Calculated properties

monoclinic hafnium(IV) oxide in P21/c, niobium–lutetium complex (NbHf–LuHf), charge -1, spin 1/2, about C1 symmetry, nucleus: Nb with 7 O at 2.00 to 2.27 Å, part of the defect and with the most spin by DD-PBE0 on HSE06 geometries → Voronoi atomic spin population ρ 0.762 electrons